DFT results

r2SCAN meta-GGA predicts that a Ga atom (bonded to 6 O at 1.92 to 2.01 Å) in a-Ga-Zn-O (cation ratio Ga:Zn = 5:1) (sample 4, generated by quenching, no defect introduced) (remark: such values missed their lab check; a learned potential made the glass) has a ⁷¹Ga quadrupolar coupling constant C_Q of 2.6 MHz and an electric field gradient asymmetry parameter of 0.86.
PBEsol + SOC + Landauer transport predicts that Ru at the Σ7 (321)[-111] symmetric tilt grain boundary in fcc Ir (substituting for Ir, 1.21 solute atoms per nm²) (remark: the same calculation in r2SCAN missed its lab check on pure metals' clean boundaries; the solute hardly binds there; the solute's site lies off the boundary plane; may not be converged) has an additional specific resistance due to the solute of 0.018 fΩ m², a RA product of 0.761 fΩ m², a 1 − T̄ (T̄ = mean electron transmission probability) of 59.3 % and a ballistic Landauer conductance per unit area of 0.7787 ×10¹⁵ S/m².
RPBE ΔSCF on r2SCAN+rVV10 geometries gives a surface Ti atom (bonded to 7 Si, and to O of the adsorbate; level with the adsorbate-free surface's top heavy atom) beside intact adsorbed HCHO on bare, unpassivated (001) surface of the C54 polymorph of TiSi2 (adsorption density 0.64 nm⁻²) (remark: its lab check passed, but had no case like this; the thin slab distorts; the surface is metastable, as it has a lower form) a Ti 2p3/2 BE shift from the substrate signal of 0.54 eV.
r2SCAN+rVV10 predicts that a neutral S atom on N's site in H-covered GaN(000-1) (H on three top atoms in four, 1.05 nm² cell) (remark: its electronic state is in doubt; the polar slab has an unscreened field) has a Bader charge of the S atom (in the top atomic layer (a threefold site)) of -1.03 e and a Bader atomic charge of S in the fifth atomic layer from the surface of -1.06 e.
r2SCAN+rVV10//rev-vdW-DF2 gives the reaction H2* → 2 H* on Ru(10-15) precovered with 2.4 PhEt per nm² (1.69 nm² cell, PhEt: ethylbenzene) (remark: not checked against measurements; an adsorbed state may be short-lived; it may split as it lands) a ΔE_rxn (species adsorbed separately) of -1.41 eV.
HSE06-D3(BJ)//r2SCAN+rVV10 gives a neutral Ca atom on Ga's site in clean GaN(000-1)-2×2 with Ga adatoms (1.05 nm² cell) (remark: r2SCAN+rVV10 missed its lab check; the polar slab has an unscreened field) an adatom-site segregation energy from layer 6, negative if favorable of -4.83 eV, a segregation energy from the 6th to the 2nd atomic layer, negative if favorable of -3.26 eV and a segregation energy to the 4th atomic layer from the 6th (negative = energetically favored) of -0.57 eV.
r2SCAN meta-GGA predicts that a H_{i} center in GaSb (gallium(III) antimonide) (charge state +1) has a Bader charge of one Sb atom 1.8 Å from the defect center of 0.07 e, a Bader charge of one Ga atom 1.8 Å from the defect center of 0.38 e, a Sb Bader charge (mean of 3 atoms, 3.4 Å from defect centre) of -0.31 e, a Ga Bader charge (mean of 3 atoms, 3.5 Å from defect centre) of 0.30 e, a Sb Bader charge (mean of 3 atoms, 4.5 Å from defect centre) of -0.30 e and a Ga Bader charge (mean of 3 atoms, 4.5 Å from defect centre) of 0.32 e.
RPBE gives a C monomer on Ag(110) (remark: the same calculation in r2SCAN+rVV10 missed its lab check on barriers; the adatom is metastable, as it's lower once it enters or rearranges the surface) an E_a for hopping along the fast-diffusion direction of 0.185 eV.
r2SCAN+rVV10 predicts that a top Si atom (originally bonded to 4 O) carrying 3 CF3COO (the surface has 3 H on its O atoms) on amorphous SiO2 presenting 1.4 free OH per nm² (1.45 nm² surface cell) (remark: a state may be metastable; another Si also takes a fifth neighbour, which the equation doesn't show; one patch of a glass that a learned potential made; the site is in a strained three-membered ring; the surface is metastable, as it has a lower form) has an outward displacement of the Si atom of 1.05 Å.
r2SCAN + one-dimensional multiphonon theory with HSE06 coupling gives a H_{i} center in hexagonal germanium oxide (total magnetic moment 0 μB for q = +1 and 1 μB for q = 0) (remark: one charge is never the lowest (negative U); from an extrapolated curve; other routes probably dominate; such values missed their lab check badly, and real capture can be far faster) an electron capture cross-section σ_n at 300 K via direct multiphonon emission, defect charge q = +1 before capture of 8.3e-20 cm².
rev-vdW-DF2 gives the reaction AlCl* → Al* + Cl* on Al/Rh-terminated RhAl(110) precovered with 8.9 O per nm² (1.01 nm² cell) (remark: the saddle has no imaginary mode on a rigid slab; the surface itself rearranges; the layer rearranges into a higher form than its reference, and a lower one may exist; may include a further rebuilding of the surface) a TS Al···Cl distance (bond cleavage) of 3.06 Å, a net Bader charge of the adsorbate at the transition state of 1.87 e and a zero-point energy correction to the forward activation energy of -0.01 eV.
ωB97M-V/C-PCM//B3LYP-D4 gives aqueous H2O2 with HCl oxidizing the Ge-Ge bond of the germanium model cluster GeH2(OH)-GeH3 (nonconcerted oxidation, 3 additional explicit H₂O, 1 M preformed etchant complex) (remark: this method missed its lab check; probably too high, as this functional overestimates saddles with a long O-O bond; ωB97M-V's barriers for Ge and SiGe are far above those from measured etch rates) an effective activation Gibbs energy at 25 °C (maximum rise above the lowest preceding minimum, reactants and off-path minima included) of 111.0 kJ mol⁻¹ and a common logarithm of the transition-state theory (TST) rate per bond per second with 1 molar pre-associated etchant at 25 °C of -6.7.